Calculations on an N atom (in C4H12N2Sb; bonded to 2 C and Sb; accepting an H bond from O; one of 2 alike) of the adsorbed product of the step O-H* + Sb(NMe2)3 → O-Sb(NMe2)2* + HNMe2 on α-Al$_2$O$_3$ (0001) (hydroxylated, bridging OH: 15.3 nm⁻²) (θ = 0.73 nm⁻²) with r2SCAN on r2SCAN+rVV10 geometries (remark: the product may have lower forms; less sure, as electrons probably drifted into a level that the hole pulls down) yield a net Bader charge of the core-ionized nitrogen atom, core-hole charge included of -1.20 e and a Bader electrons gained by the adsorbate upon core-hole creation (overestimates the charge transfer) of 0.18. Calculations on a Ga atom (bonded to 4 O; 3.38 Å from the defect) at an O vacancy holding one H (charge +1; as H on metal; the missing O was bonded to 2 In and 1 Ga; nearest metals In at 1.9 Å, In at 2.1 Å, Ga at 2.7 Å, Ga at 3.1 Å and Ga at 3.4 Å) in amorphous In-Ga-Zn-O (In:Ga:Zn = 3:2:1) with LAK on r2SCAN geometries (remark: such values missed their lab check; a learned potential made the glass; the sign means little, as η is near 1) yield a ⁷¹Ga NMR quadrupolar coupling parameter C_Q of 19.6 MHz. With DFT-HSE06, we obtain for the Si–Mg complex (Si$_{\mathrm{Ga}}$–Mg$_{\mathrm{Ga}}$) in β-Ga$_2$O$_3$ (space group C2/m, monoclinic) (q = +1, S = 1/2, 4-fold and 6-fold coordinated Ga sites with mean O–Ga distances of 1.84 and 2.00 Å, approximate C1 symmetry) a sum of Ga atomic spin populations of -0.01 electrons, a sum of Mg atomic spin populations of 0.00 electrons, a sum of O atomic spin populations of 1.02 electrons and a sum of Si atomic spin populations of 0.00 electrons. Calculations on a substitutional Zn impurity (Zn$_{\mathrm{C}}$) in C (space group Fd$\bar{3}$m, cubic) (q = +1, S = 3/2, approximately T$_d$ symmetry) with DD-PBE0 on HSE06 geometries yield a sum of C atomic spin populations of 2.66 electrons and a sum of Zn atomic spin populations of 0.34 electrons. With CCSD(T)//ωB97X-D3(BJ), we obtain for the vapor-phase conversion of TaH$_3$I$_2$ and BH$_3$ into TaH$_4$I and BH$_2$I by exchange of ligands (remark: not checked against measurements) an enthalpy change from reactants to products at 298 K of 130.6 kJ/mol. Calculations on a gain peak (mostly the antisymmetric deformation of CH3 bonded to N; the lower in wavenumber of 2 such) in the infrared difference spectrum (after less before, reacting groups only, field normal to the surface, 20 cm-1 line width) of the step SiMe3(NMe2) → SiMe3* + NMe2* on bare low-quartz SiO$_2$(0001) closed by Si-O-Si bridges (cell area 1.4 nm²) with r2SCAN+rVV10 (remark: not checked against measurements; the product may have lower forms) yield an infrared intensity per cell of a single line as high as the gain peak of 5.6 km/mol. With DFT-r2SCAN, we obtain for InN in the P63mc structure containing 4.5×10²⁰ sulfur impurities per cubic centimeter on 1.39% of the nitrogen lattice positions (periodic neutral impurities, r2SCAN lattice of the undoped host, spin-orbit coupling neglected) (remark: not checked against measurements) an E$_F$ − E$_{CBM}$ of the pure host at equal electron concentration with a homogeneous compensating background charge of 1.255 eV. With r2SCAN+rVV10//rev-vdW-DF2, we obtain for SiH$_2$Cl$_2$ adsorbate on Ni/Si-terminated NiSi(111) with a preadsorbed dmap density of 1.9 nm⁻² (1.54 nm² cell, dmap: 1-dimethylamino-2-propoxide) (remark: the same calculation in rev-vdW-DF2 missed its lab check on clean surfaces; an adsorbed state may be short-lived; only a state on top of the layer, and a chemisorbed one may have been missed; the layer has a lower arrangement that the search missed) a ΔE$_{ads}$ (negative for stable adsorption) of -0.34 eV. With HSE06 on r2SCAN geometries, we obtain for GaP (F-43m) at 6.25% Zn occupancy of the Ga site (1.5×10²¹ Zn atoms per cm³) (periodic neutral impurities, r2SCAN lattice of the undoped host, spin-orbit coupling neglected) (remark: not checked against measurements) a depth of the Fermi level below the VBM (pristine host, same hole density, compensating jellium) of 0.346 eV. With r2SCAN+rVV10, we obtain for near-interface V_S, amorphous SiO$_2$ on 1L MoS$_2$ (1.5 Å into the monolayer MoS2 from interface 1, at a site bonded to 3 Mo, Fermi level at the VBM of monolayer MoS2, against orthorhombic S8) (remark: one site in one model; not checked against measurements) a ΔE$_f$, charge state 0 of 3.01 eV. Calculations on the band of the symmetric N-H stretch of weakly hydrogen-bonded NH2 bonded to Si (2 modes per cell) at the reacting site after the step N-H* + HfI4 → N-HfI3* + HI on β-Si$_3$N$_4$(0001) with NH$_2$ and NH coverages of 6.0 and 6.0 nm⁻² (cell area 1.5 nm²) with r2SCAN+rVV10 (remark: such values missed their lab check in r2SCAN+rVV10; the product may have lower forms) yield an intensity-weighted band centre (harmonic) of 3459 1/cm and a harmonic frequency ω of the deuterated analog (D for H) of 2508 1/cm. Calculations on the aqueous equilibrium [Zr(C2O4)(H2O)6]²⁺ ⇌ [Zr(C2O4)(OH)(H2O)4]⁺ + H2O + H⁺ (ligand, in any protonation state: oxalate) with ωB97M-V/SMD//B3LYP-D4 with no outer waters and a literature proton hydration energy (remark: this method missed its lab check; the method's mean absolute error on like measurements is 4.1 log units) yield a −log₁₀ K$_a$ (T = 25 °C) of -5.9 and a standard Gibbs free energy change for the reaction at 25 °C of -33.7 kJ/mol. With rev-vdW-DF2, we obtain for the Mo(111) slab with a single Ag-for-Mo substitution at 0.7 Å depth an Ag z-coordinate relative to the top atoms of the clean slab (positive towards vacuum) of -0.46 Å, an Ag displacement from the ideal lattice site of 0.26 Å, a nearest-neighbor Ag–Mo distance of 2.74 Å, a partial charge on Ag from Bader analysis of -0.61 e and a maximal displacement magnitude among host atoms of 0.13 Å. Calculations on the reaction Si-O + H2S → Si-SH + H-O of one molecule with one Si-O bond in phosphosilicate glass with one P to eight Si (modelled as Si32P4O74) (at one 1.61 Å bond picked as typical, with the attacked Si bonded to 4 O, and the leaving O to 2 Si at an angle of 158° to the bond) with r2SCAN+rVV10 (remark: not checked against measurements; the glass is a bond-switching model) yield an energy of the pre-reaction complex relative to the gas-phase molecule and the bare glass of -0.23 eV. Calculations on an O atom (neighbours Ga at 1.83 Å (which has 4 O), In at 2.05 Å (5 O), In at 2.23 Å (6 O)) in amorphous InGaZnO4 (cooled at 3 K/ps) (defect-free, quenched sample 5, 1 eV broadening, energy scale calibrated to ZnO's measured peak) with r2SCAN with half a core hole (remark: such values missed their lab check; a learned potential made the glass) yield a leading-edge position of the O K-edge XAS at σ$_{abs}$ = 0.25 Mb of 531.60 eV, an O K-edge XAS intensity-weighted average energy (IWAE, 528–548 eV) of 538.72 eV, an energy of the 1st of 4 peaks in the oxygen K-edge X-ray absorption spectrum of 534.0 eV, a position of the 2nd of 4 oxygen K-edge absorption peaks of 536.2 eV, a hν at O K-edge XAS peak 3 of 4 of 540.8 eV and a photon energy of the 4th of 4 absorption maxima at the oxygen K edge of 546.3 eV. Calculations on the initial complex formed between MoOCl$_3$ and HCOOH in the gas phase before protolytic cleavage to MoO(HCOO)Cl$_2$ and HCl (doublet state) with ωB97X-D3(BJ) yield a Mo–Cl distance (bond broken in the reaction) of 2.35 Å, a Mayer bond order of the Mo–Cl bond broken in the reaction of 0.83, a H–O distance (bond broken in the reaction) of 1.00 Å, a Mayer bond order of the H–O bond broken in the reaction of 0.86, a Mo–O separation for the bond created by the reaction of 2.19 Å and a Mayer bond order of the new Mo–O bond made by the reaction of 0.28. With RPBE//r2SCAN+rVV10, we obtain for the ligand transfer F* + TaCl5 → Cl* + TaFCl4, which hands Cl to a top Zn atom (originally bonded to 4 F and 1 O) on fluorinated wurtzite ZnO(10-10), with 11.9 F per nm² (1.34 nm² cell) (remark: r2SCAN+rVV10 missed its lab check on barriers; a higher saddle may lie on the way; a lower path may exist; the surface is metastable, as it has a lower form) an intrinsic activation energy (relative to the adsorbed reactant) of -0.04 eV, a TS energy relative to separated reactants of 0.00 eV and a backward barrier from the adsorbed product state of 0.16 eV. Calculations on [Zr(C$_7$H$_5$O$_2$)(OH)$_3$(H$_2$O)$_2$] in water (octahedral, singlet, ligand bound by 1 carboxyl O; ligand, in any protonation state: benzoate) with ωB97M-V/SMD//B3LYP-D4 with 12 explicit outer waters yield a total outer-water charge (IAO) of 0.15 e. Calculations on Si-Ce co-doped m-Hf$_{0.5}$Zr$_{0.5}$O$_2$ (P21/c), 3.12 cat% Si and 3.12 cat% Ce (fully relaxed, single Hf$_{15}$Zr$_{15}$SiCeO$_{64}$ SQS) with DFT-HSE06 (remark: not checked against measurements) yield an average ion-clamped dielectric constant ε$_∞$ of 4.37. Calculations on an O atom (bonded to 2 In and 1 Ga; to 3 In and 1 Ga without the defect; 3.96 Å from the defect) at an O vacancy holding one H (charge -1; as H on metal; the missing O was bonded to 1 In and 2 Ga; nearest metals Ga at 1.5 Å, In at 1.6 Å, Ga at 2.3 Å, Ga at 3.3 Å and In at 3.4 Å) in amorphous In-Ga-O with In:Ga = 1:2 with HSE06 on r2SCAN geometries (remark: such values missed their lab check; a learned potential made the glass; metals trap two of the electrons, and in HSE06 such forms are almost never as stable as charge +1; the sign means little, as η is near 1) yield a ¹⁷O C_Q of 3.65 MHz. Calculations on the vapor-phase conversion of IrCl(CO)$_3$ and SiH(CH$_3$)$_3$ into IrH(CO)$_3$ and SiCl(CH$_3$)$_3$ by exchange of ligands with PW6B95-D3(BJ)//ωB97X-D3(BJ) (remark: not checked against measurements) yield an enthalpy change at 298 K from the separated reactants to the singlet activated complex of step 1 of 2 of 26.7 kJ/mol. Calculations on W interstitial in a-TiO$_2$ (net charge +6, Fermi energy at midgap, cell average over ground-state sites) with DD-PBE0 on r2SCAN geometries (remark: not checked against measurements; a learned potential made the glass) yield a solution energy relative to a free W atom of -13.87 eV. With harmonic transition-state theory on rev-vdW-DF2, we obtain for the surface reaction SiH$_3$Cl_ad → SiH$_2$Cl_ad + H_ad on Si-terminated TaSi$_2$(10$\bar{1}$2) in the presence of 7.9 coadsorbed Br per nm² (surface cell area 1.53 nm²) (remark: this method missed its lab check on clean surfaces' barriers; the layer has a lower arrangement that the search missed; the surface itself rearranges; may include a further rebuilding of the surface) a log10 of the unblocked reaction probability per gas-surface encounter at 300 °C (no blocking by the layer) of -11.5. Calculations on the gas-phase dissociative ionization e⁻ + ZrCl3(hfac) → ZrCl3⁺ + hfac + 2 e⁻ (hfac: hexafluoroacetylacetonato) with B2GP-PLYP-D3(BJ)//ωB97X-D3(BJ) (remark: not checked against measurements) yield a thermochemical threshold at 0 K of 13.19 eV.